Relaxed structures from a DFT study of these cases:
- an As vacancy with added H near the interface of Al2O3 on In-terminated InAs(001)
- an As vacancy near the interface of Al2O3 on In-terminated InAs(001)

They can include metastable forms and reference structures, such as a clean host or a free molecule. Learned potentials proposed many of the starting structures, and made any amorphous part.

A periodic cell (Al62As40H3In48O104, charge +1), relaxed in HSE06:
257
Lattice="12.2171 0 0 0 12.2171 0 -0.1269 -0.2775 28.9809" pbc="T T T"
In 3.302 5.456 0.012
O 10.153 9.997 0.002
In 2.694 0.156 0.307
In 8.943 6.12 0.533
In 6.319 8.746 0.48
In 11.946 9.007 0.488
In 6.163 2.998 0.598
In 9.262 11.804 0.626
As 1.413 4.184 1.443
As 4.468 7.316 1.645
As 4.423 1.468 1.836
As 1.465 10.558 1.77
As 10.748 1.326 1.889
As 7.43 10.581 1.986
As 7.557 4.568 2.121
As 10.638 7.38 2.054
In 0.092 5.788 3.211
In 3.014 8.951 3.19
In 9.168 2.913 3.342
In 2.899 2.996 3.299
In 9.063 8.998 3.376
In 0.034 12.048 3.419
In 5.906 12.135 3.406
In 5.92 6.032 3.48
As 1.51 7.423 4.78
As 4.462 10.479 4.849
As 1.527 1.399 4.898
As 7.557 1.405 4.853
As 4.42 4.437 4.931
As 10.714 4.414 4.863
As 7.529 7.528 4.941
As 10.64 10.512 4.869
In 9.141 5.972 6.334
In 12.172 8.934 6.331
In 9.01 11.983 6.321
In 0.021 2.943 6.378
In 6 2.891 6.39
In 6.029 9.055 6.44
In 3.002 12.037 6.393
In 2.961 5.995 6.456
As 10.818 1.145 7.715
As 4.502 1.362 7.936
As 7.521 4.502 7.867
As 10.615 7.475 7.915
As 1.477 10.48 7.876
As 1.446 4.443 7.987
As 4.528 7.507 7.956
As 7.541 10.569 7.99
H 9.979 2.008 8.652
In 3.038 9.064 9.445
In 2.982 2.893 9.467
In 12.085 5.94 9.472
In 6.016 5.985 9.497
In 9.08 8.989 9.455
In 0.002 11.951 9.472
In 6.008 12.104 9.508
In 8.7 3.295 9.822
As 1.499 7.471 10.851
As 1.416 1.376 10.982
As 4.532 4.369 11
As 7.584 7.468 11.026
As 10.612 10.526 10.964
As 4.481 10.605 11.045
As 7.495 1.41 11.113
As 10.609 4.441 11.14
In 2.959 5.946 12.404
In 0.034 8.995 12.367
In 6.025 9.014 12.512
In 9.138 12.086 12.512
In 2.957 -0.045 12.579
In 12.101 2.778 12.619
In 5.963 2.913 12.711
In 9.097 6.03 12.685
As 4.377 7.511 13.91
As 10.843 7.531 13.935
As 7.487 10.671 13.941
As 1.435 4.434 13.973
As 1.412 10.561 13.983
As 10.646 1.222 14.224
As 7.45 4.537 14.214
As 4.42 1.391 14.257
In 9.193 9.169 15.184
In 8.754 2.595 15.399
In 0.007 5.947 15.545
In 2.939 9.142 15.543
In 3.155 3.302 15.566
In 5.702 6.019 15.645
H 8.235 7.712 15.606
In 12.015 11.655 15.744
In 5.88 11.886 15.736
O 7.189 1.331 16.017
O 4.747 10.084 16.113
O 10.983 9.911 16.278
O 3.994 5.026 16.516
O 10.877 5.129 16.744
O 6.399 7.55 16.91
O 1.387 6.717 16.99
O 3.783 7.706 17.12
O 1.171 0.065 17.234
Al 5.175 8.763 17.213
O 8.313 9.8 17.278
O 2.37 2.608 17.362
O 8.921 2.656 17.433
O 1.736 9.621 17.481
Al 3.027 6.117 17.609
O 9.73 7.717 17.596
Al 7.947 8.067 17.613
Al 7.255 1.351 17.789
O 11.448 1.773 17.794
O 8.151 5.319 17.829
Al 9.789 5.941 17.756
O 6.005 0.065 17.937
Al 10.719 9.188 17.862
Al 0.912 1.672 17.953
Al 1.319 8.071 18.139
O 8.653 0.452 18.45
Al 1.848 11.137 18.394
Al 8.665 10.948 18.545
Al 8.203 3.768 18.588
O 5.709 9.62 18.607
Al 9.977 1.745 18.722
O 6.714 2.779 18.749
O 10.423 10.657 18.815
O 11.986 8.45 18.917
O 3.422 11.463 18.91
Al 2.919 3.13 18.985
O 2.604 4.869 18.962
Al 5.095 11.227 18.998
O 2.441 7.347 19.291
O 7.554 7.7 19.326
O 5.526 5.121 19.445
O 10.023 5.888 19.497
O 1.579 2.123 19.611
O 9.198 3.03 19.867
Al 6.375 6.501 19.921
O 0.777 11.528 19.88
O 8.027 10.216 19.962
O 4.221 2.639 20.096
Al 5.789 3.536 20.064
Al 6.56 9.158 20.207
Al 11.184 11.509 20.165
O 10.61 0.934 20.311
O 0.233 6.183 20.34
Al 1.937 5.686 20.432
O 5.261 7.821 20.353
O 11.537 3.395 20.471
Al 11.135 5.041 20.548
Al 11.629 7.819 20.574
Al 3.556 7.909 20.55
O 5.534 10.783 20.764
Al 9.07 6.613 20.855
O 9.888 8.162 20.964
Al 0.811 2.793 21.054
O 2.969 9.416 21.235
O 7.467 6.074 21.261
Al 1.533 -0.061 21.414
Al 10.089 2.391 21.37
Al 8.917 9.735 21.437
O 3.089 6.507 21.5
O 10.596 10.536 21.532
O 3.288 0.086 21.617
O 6.691 3.582 21.588
O 1.702 4.225 21.579
O 5.921 1.086 21.662
Al 4.223 1.643 21.65
O 10.123 5.531 21.885
O 7.348 8.808 21.939
Al 4.077 10.653 21.926
O 0.295 8.278 21.968
O 0.827 1.392 22.11
Al 6.591 11.741 22.247
O 8.266 11.169 22.349
O 8.765 1.676 22.354
Al 1.654 9.336 22.511
O 0.84 10.932 22.458
Al 7.071 2.174 22.613
Al 7.085 5.146 22.729
O 3.834 2.701 22.941
O 10.993 2.966 22.917
O 5.279 5.169 22.999
Al 4.031 6.406 22.963
Al 11.419 10.765 23.099
O 4.825 7.915 23.154
O 5.355 10.933 23.167
Al 8.976 0.199 23.446
Al 1.498 4.578 23.361
O 0.13 5.615 23.423
Al 6.533 8.154 23.386
O 10.848 0.213 23.508
O 8.467 4.347 23.524
Al 12.068 1.692 23.648
Al 10.445 4.977 23.597
O 3.013 10.399 23.597
O 7.154 0.582 23.791
Al 0.02 7.437 23.801
O 1.788 8.232 23.84
Al 4.794 3.734 23.917
O 2.844 5.57 24.041
O 7.229 6.623 23.976
O 6.348 2.857 24.188
O 11.499 9.376 24.176
O 1.073 3.134 24.271
O 10.478 6.741 24.297
Al 4.265 11.309 24.446
O 8.934 11.34 24.949
O 6.574 9.084 24.966
O 4.497 0.68 25.059
Al 8.341 3.631 25.124
Al 2.671 9.176 25.063
O 0.624 0.9 25.24
Al 6.495 1.285 25.335
O 10.079 4.145 25.333
O 4.504 4.517 25.548
Al 7.495 10.467 25.536
Al 3.418 5.955 25.72
O 0.383 7.527 25.69
Al 7.326 6.405 25.765
O 3.575 7.754 25.765
O 4.215 10.152 25.779
O 8.181 2.014 25.901
Al 1.318 2.455 25.87
Al 11.993 9.273 25.895
Al 10.462 6.899 26.026
O 1.44 10.153 26.006
O 7.261 4.628 26.161
Al 5.209 8.438 26.162
O 6.457 11.733 26.224
O 11.39 10.919 26.424
Al 0.684 11.78 26.412
O 5.844 6.867 26.537
O 8.758 7.101 26.494
Al 9.709 11.177 26.542
Al 4.108 1.382 26.628
O 5.646 2.242 26.711
O 2.765 2.36 26.737
Al 5.672 4.039 26.764
Al 10.918 4.032 26.856
O 10.745 8.434 26.937
O 8.443 9.958 26.925
O 0.202 3.135 27.022
O 2.315 5.663 27.069
O 11.415 5.713 27.06
Al 5.118 10.975 27.105
Al 0.769 6.602 27.164
Al 8.734 1.792 27.605
O 4.053 -0.038 27.746
O 9.493 0.204 27.711
O 5.513 9.396 27.718
Al 9.113 8.562 27.753
O 10.088 2.883 27.923
O 0.962 0.35 28
H 9.118 5.009 28.066
O 5.027 4.258 28.397
O 0.967 7.57 28.55
In 11.96 2.048 28.796
O 7.564 1.639 28.85
O 8.029 7.728 28.933

A periodic cell (Al62As40H3In48O104, net moment 1 μB), relaxed in HSE06:
257
Lattice="12.2171 0 0 0 12.2171 0 -0.1269 -0.2775 28.9809" pbc="T T T"
In 3.299 5.467 0.019
In 2.692 0.17 0.309
In 6.321 8.764 0.49
In 11.947 9.011 0.517
In 6.154 3.014 0.613
In 8.947 6.143 0.555
In 9.283 11.803 0.637
As 1.407 4.199 1.452
As 4.465 7.332 1.644
As 4.407 1.484 1.846
As 1.467 10.57 1.772
As 10.754 1.339 1.892
As 7.433 10.599 1.986
As 7.551 4.588 2.12
As 10.63 7.403 2.089
In 0.076 5.787 3.246
In 3.006 8.96 3.204
In 9.169 2.939 3.347
In 2.872 3 3.328
In 9.056 9.031 3.413
In 0.051 12.067 3.431
In 5.901 12.148 3.409
In 5.911 6.044 3.488
As 7.552 1.425 4.836
As 1.503 7.434 4.794
As 4.461 10.484 4.85
As 1.498 1.416 4.94
As 4.412 4.446 4.934
As 10.714 4.399 4.894
As 7.518 7.54 4.943
As 10.648 10.549 4.885
In 9.12 5.968 6.332
In 9.004 12.019 6.326
In 6.023 2.925 6.397
In 12.162 8.95 6.352
In 3.016 12.061 6.392
In 12.102 2.826 6.504
In 2.941 5.986 6.474
In 5.995 9.032 6.455
As 4.531 1.371 7.935
As 7.555 4.491 7.887
As 10.619 7.463 7.915
As 1.474 10.516 7.873
As 1.422 4.42 7.976
As 4.516 7.486 7.978
As 7.517 10.549 7.958
As 10.283 1.102 8.262
H 9.392 0.209 9.191
In 3 2.914 9.448
In 9.091 9.008 9.436
In 3.037 9.083 9.441
In 8.99 3.047 9.537
In 12.1 5.927 9.486
In 6.055 5.964 9.497
In 0.013 11.985 9.49
In 6.057 12.121 9.52
As 1.507 7.479 10.85
As 1.45 1.396 10.985
As 4.543 4.376 11
As 7.597 7.481 11.014
As 10.639 10.507 10.978
As 4.497 10.617 11.033
As 7.535 1.475 11.075
As 10.589 4.423 11.098
In 2.965 5.948 12.394
In 0.029 8.969 12.379
In 9.121 -0.12 12.461
In 6.033 9.017 12.495
In 2.976 -0.041 12.571
In 12.1 2.807 12.581
In 9.1 5.999 12.636
In 5.992 2.908 12.677
As 4.387 7.513 13.902
As 10.832 7.496 13.933
As 7.501 10.668 13.929
As 1.442 4.434 13.97
As 1.422 10.559 13.968
As 10.653 1.221 14.189
As 4.443 1.396 14.246
As 7.459 4.533 14.205
In 9.211 9.167 15.162
In 8.768 2.585 15.38
In 3.168 3.299 15.547
In 0.011 5.938 15.543
In 2.951 9.147 15.524
In 5.717 6.016 15.624
H 8.243 7.725 15.637
In 12.024 11.661 15.713
In 5.893 11.884 15.716
O 7.203 1.326 16.011
O 4.752 10.087 16.115
O 10.991 9.918 16.267
O 4.004 5.025 16.505
O 10.904 5.129 16.776
O 6.394 7.545 16.913
O 1.393 6.718 16.989
O 3.777 7.712 17.129
O 1.17 0.075 17.224
Al 5.174 8.762 17.211
O 8.317 9.806 17.272
O 2.381 2.616 17.354
O 8.927 2.658 17.423
O 1.744 9.63 17.478
Al 3.033 6.113 17.586
O 9.742 7.724 17.599
Al 7.956 8.069 17.588
Al 7.265 1.353 17.779
O 11.459 1.796 17.801
O 8.166 5.329 17.835
Al 9.804 5.951 17.763
O 6.015 0.069 17.933
Al 0.922 1.682 17.942
Al 10.729 9.196 17.85
Al 1.333 8.077 18.131
O 8.663 0.457 18.448
Al 1.852 11.148 18.381
Al 8.67 10.953 18.537
Al 8.213 3.772 18.575
O 5.705 9.624 18.605
Al 9.983 1.753 18.715
O 6.724 2.782 18.741
O 10.429 10.661 18.809
O 11.996 8.457 18.908
O 3.424 11.479 18.906
Al 2.93 3.141 18.973
O 2.615 4.88 18.955
Al 5.098 11.235 18.987
O 2.435 7.358 19.305
O 7.559 7.713 19.311
O 5.537 5.127 19.438
O 10.034 5.903 19.504
O 1.591 2.134 19.605
O 9.208 3.04 19.861
Al 6.386 6.509 19.904
O 0.781 11.54 19.873
O 8.03 10.227 19.959
O 4.23 2.647 20.088
Al 5.799 3.541 20.055
Al 6.567 9.163 20.194
Al 11.189 11.517 20.155
O 10.615 0.942 20.308
O 0.238 6.188 20.342
O 5.27 7.824 20.35
Al 1.946 5.704 20.422
O 11.544 3.402 20.485
Al 3.564 7.917 20.547
Al 11.141 5.049 20.551
Al 11.635 7.827 20.562
O 5.539 10.795 20.758
Al 9.078 6.62 20.859
Al 0.827 2.805 21.047
O 9.894 8.17 20.966
O 2.978 9.426 21.23
O 7.473 6.082 21.253
Al 1.535 -0.047 21.405
Al 10.095 2.398 21.366
Al 8.922 9.742 21.43
O 3.101 6.513 21.498
O 10.6 10.546 21.524
O 3.291 0.099 21.611
Al 4.229 1.654 21.642
O 6.697 3.589 21.581
O 1.713 4.238 21.574
O 5.925 1.095 21.658
O 10.125 5.532 21.888
O 7.353 8.815 21.932
Al 4.081 10.666 21.918
O 0.299 8.291 21.957
O 0.829 1.406 22.105
Al 6.595 11.747 22.238
O 8.769 1.681 22.346
O 8.27 11.173 22.347
O 0.844 10.944 22.449
Al 1.658 9.347 22.499
Al 7.076 2.182 22.609
Al 7.089 5.151 22.72
O 3.836 2.712 22.931
O 10.986 2.978 22.927
O 5.285 5.174 22.998
Al 4.039 6.413 22.962
Al 11.423 10.775 23.09
O 4.831 7.921 23.155
O 5.358 10.942 23.161
Al 8.979 0.205 23.443
Al 1.509 4.59 23.357
O 0.139 5.625 23.419
Al 6.539 8.161 23.379
O 10.851 0.222 23.501
O 8.464 4.347 23.522
Al 12.069 1.704 23.646
Al 10.453 4.976 23.596
O 3.014 10.41 23.59
O 7.158 0.589 23.786
Al 0.026 7.446 23.797
O 1.792 8.242 23.827
Al 4.796 3.739 23.915
O 2.853 5.581 24.042
O 7.237 6.629 23.966
O 6.346 2.859 24.181
O 11.502 9.387 24.167
O 1.079 3.145 24.266
O 10.484 6.747 24.29
Al 4.268 11.315 24.44
O 8.936 11.349 24.948
O 4.493 0.687 25.049
O 6.577 9.091 24.959
Al 8.342 3.637 25.124
Al 2.665 9.187 25.057
O 0.618 0.914 25.236
Al 6.496 1.292 25.329
O 10.077 4.158 25.334
O 4.503 4.517 25.546
Al 7.495 10.475 25.531
Al 3.433 5.967 25.724
O 0.397 7.546 25.683
Al 7.317 6.406 25.755
O 3.566 7.77 25.762
O 4.216 10.16 25.773
O 8.183 2.02 25.896
Al 1.316 2.467 25.869
Al 11.99 9.284 25.889
Al 10.45 6.902 26.016
O 1.437 10.17 25.996
O 7.258 4.631 26.159
Al 5.204 8.448 26.152
O 6.455 11.739 26.215
O 11.388 10.93 26.421
Al 0.68 11.793 26.41
O 5.822 6.864 26.504
O 8.748 7.101 26.486
Al 9.705 11.182 26.547
Al 4.107 1.384 26.622
O 5.644 2.244 26.7
O 2.766 2.364 26.728
Al 5.669 4.037 26.764
Al 10.918 4.043 26.858
O 10.731 8.442 26.907
O 8.437 9.964 26.921
O 0.203 3.15 27.02
O 11.42 5.726 27.044
O 2.32 5.679 27.068
Al 5.119 10.979 27.102
Al 0.772 6.617 27.156
Al 8.731 1.801 27.606
O 4.053 -0.034 27.741
O 9.48 0.208 27.714
Al 9.112 8.567 27.746
O 5.516 9.398 27.71
O 10.089 2.889 27.916
O 0.964 0.364 27.995
H 9.168 5.039 28.09
O 5.02 4.263 28.392
O 0.953 7.587 28.541
O 7.549 1.668 28.838
In 11.967 2.069 28.806
O 8.024 7.737 28.921
O 10.035 9.722 28.966

A periodic cell (Al62As40H3In48O104, charge -1), relaxed in HSE06:
257
Lattice="12.2171 0 0 0 12.2171 0 -0.1269 -0.2775 28.9809" pbc="T T T"
In 3.304 5.483 0.034
In 2.692 0.176 0.326
In 6.332 8.776 0.507
In 11.959 9.019 0.548
In 6.16 3.039 0.644
In 8.955 6.15 0.581
In 9.301 11.797 0.652
As 1.408 4.212 1.451
As 4.473 7.342 1.654
As 1.47 10.584 1.8
As 10.763 1.34 1.899
As 4.415 1.491 1.852
As 7.439 10.612 1.995
As 10.633 7.419 2.11
As 7.562 4.602 2.151
In 3.022 8.974 3.229
In 2.886 3.02 3.329
In 0.082 5.803 3.264
In 9.168 2.925 3.373
In 9.071 9.064 3.446
In 5.917 12.166 3.435
In 5.902 6.046 3.517
In 0.021 12.052 3.473
As 1.513 7.445 4.803
As 1.516 1.42 4.917
As 7.573 1.418 4.863
As 10.723 4.41 4.893
As 7.522 7.559 4.938
As 4.472 10.503 4.873
As 10.614 10.577 4.948
As 4.42 4.433 4.952
In 9.13 6 6.34
In 12.161 8.962 6.357
In 2.996 12.064 6.423
In -0.009 2.904 6.457
In 6.068 2.914 6.453
In 2.966 6.001 6.478
In 6.034 9.063 6.476
In 9.053 12.142 6.494
As 4.506 1.378 7.945
As 10.719 1.361 7.936
As 7.535 4.577 7.87
As 10.648 7.452 7.932
As 1.461 10.509 7.897
As 1.442 4.463 7.997
As 4.526 7.514 7.981
As 7.567 10.553 7.998
H 7.632 1.445 8.06
In 8.719 2.599 9.129
In 9.094 8.968 9.446
In -0.037 12.029 9.446
In 6.115 -0.036 9.501
In 2.969 2.892 9.46
In 6.047 5.985 9.513
In 3.019 9.072 9.457
In 12.007 5.829 9.55
As 1.469 7.44 10.826
As 10.399 4.212 10.932
As 1.423 1.38 10.999
As 4.534 4.368 10.997
As 7.599 7.469 11.041
As 10.619 10.531 10.953
As 4.509 10.625 11.001
As 7.539 1.44 11.177
In 0.02 8.976 12.341
In 2.941 5.938 12.386
In 2.978 -0.058 12.545
In 12.031 2.848 12.511
In 9.145 5.897 12.543
In 6.016 9.023 12.479
In 9.127 12.068 12.517
In 5.991 2.925 12.699
As 4.381 7.499 13.893
As 10.82 7.461 13.872
As 1.416 4.414 13.952
As 1.418 10.544 13.952
As 7.5 10.621 13.957
As 10.673 1.223 14.199
As 4.434 1.377 14.238
As 7.477 4.537 14.21
In 9.224 9.108 15.147
In 8.763 2.564 15.369
In 3.149 3.278 15.523
In 0.003 5.939 15.518
In 2.95 9.133 15.501
In 5.72 6.005 15.607
H 8.264 7.678 15.685
In 12.022 11.642 15.694
In 5.89 11.87 15.707
O 7.198 1.311 16.012
O 4.736 10.076 16.127
O 10.994 9.89 16.258
O 3.996 5.006 16.482
O 10.915 5.131 16.777
O 6.381 7.531 16.916
O 1.387 6.707 16.985
O 3.764 7.695 17.148
O 1.16 0.067 17.223
Al 5.161 8.747 17.215
O 8.319 9.788 17.276
O 2.377 2.611 17.351
O 8.923 2.644 17.421
O 1.746 9.624 17.475
Al 3.026 6.089 17.554
O 9.747 7.712 17.617
Al 7.956 8.049 17.574
Al 7.262 1.341 17.776
O 11.459 1.804 17.819
O 8.17 5.321 17.837
Al 9.809 5.941 17.763
Al 10.727 9.187 17.846
O 6.012 0.059 17.936
Al 0.921 1.677 17.938
Al 1.337 8.07 18.125
Al 1.849 11.141 18.374
O 8.66 0.446 18.451
Al 8.668 10.939 18.532
Al 8.214 3.761 18.57
O 5.693 9.613 18.609
Al 9.978 1.745 18.715
O 6.724 2.772 18.742
O 10.428 10.655 18.804
O 2.617 4.88 18.948
O 11.998 8.454 18.906
O 3.417 11.475 18.913
Al 2.93 3.139 18.965
Al 5.092 11.227 18.984
O 2.41 7.363 19.33
O 7.557 7.705 19.308
O 5.537 5.118 19.438
O 10.03 5.887 19.507
O 1.594 2.132 19.604
O 9.206 3.032 19.862
Al 6.384 6.502 19.901
O 0.778 11.536 19.871
O 8.028 10.222 19.96
O 4.228 2.644 20.086
Al 5.801 3.534 20.053
Al 11.186 11.511 20.149
Al 6.566 9.154 20.189
O 10.61 0.933 20.312
O 0.232 6.181 20.347
Al 1.946 5.712 20.413
O 5.269 7.816 20.355
O 11.542 3.395 20.497
Al 3.562 7.913 20.549
Al 11.138 5.042 20.558
Al 11.638 7.824 20.557
O 5.538 10.792 20.758
Al 9.075 6.614 20.854
Al 0.833 2.804 21.044
O 9.894 8.163 20.964
O 2.982 9.424 21.234
O 7.471 6.076 21.252
Al 1.533 -0.048 21.399
Al 10.094 2.391 21.367
Al 8.922 9.736 21.428
O 3.106 6.506 21.501
O 10.599 10.541 21.521
O 3.288 0.098 21.611
Al 4.227 1.653 21.64
O 6.696 3.582 21.582
O 1.714 4.24 21.571
O 5.923 1.09 21.66
O 10.119 5.527 21.892
O 7.353 8.808 21.932
Al 4.08 10.667 21.918
O 0.298 8.29 21.954
O 0.828 1.405 22.104
Al 6.595 11.741 22.237
O 8.767 1.673 22.348
O 0.844 10.943 22.445
O 8.27 11.166 22.351
Al 1.657 9.346 22.496
Al 7.074 2.176 22.611
Al 7.089 5.145 22.719
O 3.834 2.71 22.93
O 10.978 2.972 22.936
O 5.286 5.168 23.002
Al 4.041 6.408 22.965
Al 11.423 10.773 23.086
O 4.833 7.915 23.161
O 5.358 10.937 23.161
Al 8.977 0.199 23.447
Al 1.512 4.59 23.355
O 0.14 5.623 23.42
Al 6.54 8.156 23.381
O 10.85 0.217 23.499
O 8.46 4.34 23.525
Al 12.068 1.702 23.646
Al 10.451 4.973 23.598
O 3.013 10.41 23.592
O 7.156 0.582 23.788
Al 0.028 7.446 23.799
O 1.793 8.241 23.823
Al 4.794 3.733 23.919
O 2.855 5.58 24.047
O 7.238 6.624 23.965
O 6.343 2.851 24.181
O 11.504 9.387 24.164
O 1.08 3.144 24.262
O 10.484 6.745 24.288
Al 4.269 11.31 24.442
O 4.49 0.682 25.048
O 6.578 9.088 24.96
O 8.936 11.345 24.955
Al 8.343 3.635 25.129
Al 2.659 9.187 25.058
O 0.613 0.915 25.236
Al 6.495 1.288 25.331
O 10.075 4.163 25.338
O 4.502 4.509 25.549
Al 7.494 10.471 25.536
Al 3.441 5.968 25.731
O 0.403 7.551 25.679
Al 7.31 6.398 25.754
O 3.56 7.772 25.764
O 4.216 10.157 25.775
O 8.184 2.016 25.896
Al 1.315 2.468 25.867
Al 11.986 9.285 25.89
Al 10.441 6.898 26.015
O 1.434 10.173 25.993
O 7.253 4.625 26.161
Al 5.2 8.446 26.153
O 6.451 11.734 26.217
O 11.386 10.932 26.423
Al 0.678 11.796 26.416
O 5.806 6.854 26.488
O 8.739 7.092 26.485
Al 4.106 1.377 26.624
Al 9.702 11.178 26.558
O 5.64 2.238 26.695
O 2.766 2.36 26.72
Al 5.665 4.028 26.771
Al 10.92 4.046 26.862
O 10.719 8.442 26.888
O 8.432 9.959 26.926
O 0.206 3.154 27.018
O 11.423 5.73 27.039
O 2.324 5.686 27.073
Al 5.118 10.974 27.108
Al 0.774 6.625 27.155
Al 8.73 1.804 27.611
O 4.05 -0.039 27.743
O 9.465 0.205 27.721
O 5.518 9.391 27.711
Al 9.115 8.566 27.75
O 10.094 2.887 27.914
O 0.968 0.368 27.996
H 9.19 5.051 28.114
O 5.019 4.266 28.396
O 0.947 7.61 28.529
O 7.539 1.702 28.831
In 11.978 2.081 28.82
O 8.026 7.737 28.921
O 10.049 9.723 28.955
